DFT results

Ga4Sb4P5As3 (Pmm2, orthorhombic) was studied in r2SCAN+rVV10 (remark: doubtful: it includes the strain energy of another functional's geometry), where its formation energy equals 0.02 eV/atom.